DFT results

crystal  system  method  remark  result
amorphous In-Ga-Zn oxide (In:Ga:Zn = 3:1:1)  O atom (neighbours Ga at 2.04 Å (which has 5 O), In at 2.14 Å (5 O), Zn at 2.18 Å (4 O), In at 2.29 Å (6 O); 2.96 Å from the defect) at an O vacancy (charge +2; the missing O was bonded to 4 In; nearest metals In at 2.2 Å, In at 2.6 Å, In at 2.7 Å, In at 3.1 Å and In at 3.6 Å), 1 eV broadening, energy scale calibrated to ZnO's measured peak  r2SCAN with half a core hole  not checked against measurements; a learned potential made the glass  maximum cross-section σ_max of the 1st of 3 O K-edge absorption peaks 1.28 Mb; oxygen K-edge photoabsorption cross section at peak 2 of 3 0.98 Mb; O K-edge XANES intensity at the top of peak 3 of 3 (as a cross section) 0.41 Mb
amorphous In-Ga oxide (In:Ga = 1:2)  O atom (neighbours Ga at 1.93 Å (which has 4 O), In at 2.17 Å (5 O), In at 2.25 Å (5 O), In at 2.37 Å (6 O)), defect-free, quenched sample 4, 1 eV broadening, energy scale calibrated to ZnO's measured peak  LAK with a full core hole on r2SCAN geometries  not checked against measurements; a learned potential made the glass  maximum cross-section σ_max of the 1st of 3 O K-edge absorption peaks 1.38 Mb; oxygen K-edge photoabsorption cross section at peak 2 of 3 0.92 Mb; O K-edge XANES intensity at the top of peak 3 of 3 (as a cross section) 0.80 Mb
a-InGaO (In:Ga = 1:5)  O atom (neighbours Ga at 1.82 Å (which has 4 O), In at 2.12 Å (6 O), In at 2.20 Å (6 O)), quenched, defect-free, sample ID 7, 1 eV broadening applied, energy calibrant: measured ZnO peak  r2SCAN with a full core hole  not checked against measurements; a learned potential made the glass  maximum cross-section σ_max of the 1st of 4 O K-edge absorption peaks 1.14 Mb; oxygen K-edge photoabsorption cross section at peak 2 of 4 0.96 Mb; O K-edge XANES intensity at the top of peak 3 of 4 (as a cross section) 0.73 Mb; cross section at the 4th of 4 maxima in the O K-edge XANES 0.43 Mb
amorphous InGaZnO4 generated with a cooling rate of 3 K/ps  O atom (neighbours Ga at 1.83 Å (which has 4 O), Zn at 1.98 Å (4 O), Zn at 2.04 Å (5 O), In at 2.63 Å (6 O)), quenched, defect-free, sample ID 8, 1 eV broadening applied, energy calibrant: measured ZnO peak  r2SCAN with half a core hole  not checked against measurements; a learned potential made the glass  maximum cross-section σ_max of the 1st of 2 O K-edge absorption peaks 1.11 Mb; oxygen K-edge photoabsorption cross section at peak 2 of 2 1.28 Mb
amorphous InGaZnO_x (In/Ga/Zn molar ratio 10/1/1)  O atom (neighbours Ga at 1.83 Å (which has 4 O), In at 2.10 Å (5 O), In at 2.19 Å (6 O)), quenched, defect-free, sample ID 7, 1 eV broadening applied, energy calibrant: measured ZnO peak  r2SCAN with half a core hole  not checked against measurements; a learned potential made the glass  maximum cross-section σ_max of the 1st of 2 O K-edge absorption peaks 1.19 Mb; oxygen K-edge photoabsorption cross section at peak 2 of 2 1.08 Mb
a-GaZnO (Ga:Zn = 1:1)  O atom (neighbours Ga at 1.85 Å (which has 4 O), Ga at 1.88 Å (4 O), Ga at 1.91 Å (4 O)), quenched, defect-free, sample ID 7, 1 eV broadening applied, energy calibrant: measured ZnO peak  r2SCAN with a full core hole  not checked against measurements; a learned potential made the glass  maximum cross-section σ_max of the 1st of 3 O K-edge absorption peaks 1.28 Mb; oxygen K-edge photoabsorption cross section at peak 2 of 3 1.29 Mb; O K-edge XANES intensity at the top of peak 3 of 3 (as a cross section) 0.35 Mb
a-InGaO (In:Ga = 1:1)  O atom (neighbours Ga at 1.88 Å (which has 4 O), In at 2.05 Å (4 O), In at 2.13 Å (5 O)), quenched, defect-free, sample ID 7, 1 eV broadening applied, energy calibrant: measured ZnO peak  LAK with a full core hole on r2SCAN geometries  not checked against measurements; a learned potential made the glass  maximum cross-section σ_max of the 1st of 2 O K-edge absorption peaks 1.26 Mb; oxygen K-edge photoabsorption cross section at peak 2 of 2 0.74 Mb
a-InGaO (In:Ga = 2:1)  O atom (neighbours Ga at 1.90 Å (which has 4 O), In at 2.12 Å (6 O), In at 2.17 Å (6 O), In at 2.26 Å (6 O)), quenched, defect-free, sample ID 6, 1 eV broadening applied, energy calibrant: measured ZnO peak  r2SCAN with half a core hole  not checked against measurements; a learned potential made the glass  maximum cross-section σ_max of the 1st of 3 O K-edge absorption peaks 1.09 Mb; oxygen K-edge photoabsorption cross section at peak 2 of 3 1.34 Mb; O K-edge XANES intensity at the top of peak 3 of 3 (as a cross section) 0.47 Mb
amorphous In-Ga-Zn oxide (In:Ga:Zn = 1:3:6)  O atom (neighbours Ga at 1.83 Å (which has 4 O), Ga at 1.83 Å (4 O), Zn at 1.95 Å (4 O)), defect-free, quenched sample 5, 1 eV broadening, energy scale calibrated to ZnO's measured peak  LAK with a full core hole on r2SCAN geometries  not checked against measurements; a learned potential made the glass  maximum cross-section σ_max of the 1st of 2 O K-edge absorption peaks 1.30 Mb; oxygen K-edge photoabsorption cross section at peak 2 of 2 0.39 Mb
amorphous Ga-Zn oxide (Ga:Zn = 1:2)  O atom (neighbours Zn at 1.81 Å (which has 3 O), Ga at 1.86 Å (4 O), Zn at 1.99 Å (4 O); 2.44 Å from the defect) at an O vacancy (charge +2; the missing O was bonded to 1 Ga and 3 Zn; nearest metals Ga at 2.1 Å, Zn at 2.4 Å, Zn at 2.4 Å, Zn at 2.6 Å and Zn at 3.3 Å), 1 eV broadening, energy scale calibrated to ZnO's measured peak  LAK with a full core hole on r2SCAN geometries  not checked against measurements; a learned potential made the glass; includes a lasting rearrangement of the glass  maximum cross-section σ_max of the 1st of 3 O K-edge absorption peaks 0.98 Mb; oxygen K-edge photoabsorption cross section at peak 2 of 3 0.40 Mb; O K-edge XANES intensity at the top of peak 3 of 3 (as a cross section) 0.33 Mb
a-InZnO (In:Zn = 5:1)  O atom (of a hydroxyl; neighbours In at 2.24 Å (which has 6 O), In at 2.27 Å (6 O), In at 2.33 Å (6 O); H at 1.007 Å; 1.01 Å from the defect) at interstitial H (charge +1; as a hydroxyl; nearest metals Zn at 2.2 Å, In at 2.5 Å, In at 2.5 Å, Zn at 2.7 Å and In at 2.8 Å), 1 eV smearing, energy calibration from the experimental ZnO peak position  r2SCAN with half a core hole  not checked against measurements; a learned potential made the glass  maximum cross-section σ_max of the 1st of 3 O K-edge absorption peaks 0.83 Mb; oxygen K-edge photoabsorption cross section at peak 2 of 3 0.93 Mb; O K-edge XANES intensity at the top of peak 3 of 3 (as a cross section) 1.46 Mb
amorphous InGaZnO_x (In/Ga/Zn molar ratio 1/3/2)  O atom (neighbours Ga at 1.83 Å (which has 4 O), Ga at 1.90 Å (4 O), In at 2.26 Å (6 O)), quenched, defect-free, sample ID 7, 1 eV broadening applied, energy calibrant: measured ZnO peak  r2SCAN with a full core hole  not checked against measurements; a learned potential made the glass  maximum cross-section σ_max of the 1st of 2 O K-edge absorption peaks 1.19 Mb; oxygen K-edge photoabsorption cross section at peak 2 of 2 0.66 Mb
amorphous InGaZnO_x (In/Ga/Zn molar ratio 1/4/1)  O atom (neighbours Ga at 1.82 Å (which has 4 O), Zn at 1.93 Å (3 O), In at 2.11 Å (6 O)), quenched, defect-free, sample ID 4, 1 eV broadening applied, energy calibrant: measured ZnO peak  r2SCAN with a full core hole  not checked against measurements; a learned potential made the glass  maximum cross-section σ_max of the 1st of 3 O K-edge absorption peaks 1.08 Mb; oxygen K-edge photoabsorption cross section at peak 2 of 3 0.79 Mb; O K-edge XANES intensity at the top of peak 3 of 3 (as a cross section) 0.40 Mb